Ca2PtIrO6 (C2/m), neutral O vacancy, O-rich; r2SCAN; E_f: 2.78 eV
Y15Ag16ScSe32 (P1), (-111) surface; r2SCAN; surface energy σ: 0.56 J/m2
trigonal nickel platinum antimonide Ni9Pt2Sb (P-3m1); r2SCAN; shear modulus G: 86 GPa; Young modulus: 225 GPa
orthorhombic Ti2BN (Cmcm); r2SCAN; formation energy E_f of the most favorable swap defect between two different elements: 6.90 eV
trigonal intermetallic ScNi2In2 (0001) (P-3m1), NSP calculation; r2SCAN; E_vac − EF: 4.13 eV
trigonal lanthanum aluminum silicide La3Al4Si6 (10-15) (P-3m1); r2SCAN; E_vac − EF: 3.97 eV
tetragonal hafnium vanadium germanide HfVGe (110) (P4/nmm); PBEsol; surface energy σ: 2.40 J/m2
tetragonal nickel palladium sulfide NiPd3S4 (110) (P42/m), NSP calculation; r2SCAN; surface energy σ: 1.04 J/m2
monoclinic SnCdCu2Se3S (Cm); r²SCAN+rVV10; total magnetic moment per atom: 0.00 μ_B/atom
rhombohedral magnesium zirconium nitride MgZr2N (R-3m), P_i defect; r2SCAN; single-atom phosphorus binding energy in the host: 1.73 eV; V(host + one P atom) − V(host): 5.6 Å3; Δμ_tot of the cell upon incorporation of a single P atom: 0.00 μ_B
trigonal titanium tin oxide Ti2SnO6 (P-31m), Bi_Ti defect; the study of a defect (r²SCAN, against HSE06's band edges); E_form (mid-gap Fermi level, growth conditions favoring the defect): 1.86 eV
tetragonal yttrium indium oxide Y6In3O2 (I4/mmm); r2SCAN; shear modulus G: 33 GPa; Young modulus: 86 GPa
SrMg2N2 (P-3m1); HSE06; computed min. direct gap: 2.96 eV; computed band gap with SOC: 2.95 eV
monoclinic BaAs2O6 (C2/c); r2SCAN; density: 4.95 g/cm^3; energy above the convex hull of competing phases: 14 meV atom⁻¹; energy of cohesion: 4.63 eV atom⁻¹
cubic intermetallic LiSc2Os (Fm-3m); r²SCAN+rVV10; density: 6.97 g/cm^3; energy above the convex hull of competing phases: 9 meV atom⁻¹; energy of cohesion: 4.96 eV atom⁻¹; density of states at the Fermi level: 0.71 per eV per atom
Ag(C4H6N2S)(NO3) (P-1); r²SCAN+rVV10; shear modulus G: 9 GPa; Young modulus: 24 GPa
LuTiO3Br (C2/m), (001) surface, atoms: as cut, against: SiC; HSE06, as a correction to r²SCAN; HSE06 ionisation potential (IP): 7.59 eV; electron affinity χ calculated with HSE06: 3.36 eV
monoclinic Sr3WO6 (tristrontium tungstate) (P21/c), (001) slab; HSE06, as a correction to r²SCAN (remark: from the mean of two faces 0.8 eV apart; about 0.9 eV more on a face of like energy); electron affinity χ calculated with HSE06: 1.24 eV; HSE06 ionisation potential (IP) for the lowest-energy facet: 5.84 eV
triclinic CdAg2GeTeSe3 (P1); DD-r²SCANH with spin-orbit coupling; DD-r2SCANH minimum direct gap minus fundamental gap: 0.00 eV
tellurantimony (diantimony tritelluride); r²SCAN+rVV10; total magnetic moment per atom: 0.00 μ_B/atom
arsenopyrite iron arsenide sulfide (001), NSP calculation; r²SCAN+rVV10; surface energy σ: 1.48 J/m2
monoclinic HgAg2SiTe3Se (Cm); r²SCAN+rVV10; mean atomic volume: 29.4 Å^3/atom
orthorhombic intermetallic TaNb2Mo2 (Cmcm); r2SCAN; computed Eg: 0.00 eV
trigonal HgTe (mercury(II) telluride) (P3221); r2SCAN; total magnetic moment per atom: 0.00 μ_B/atom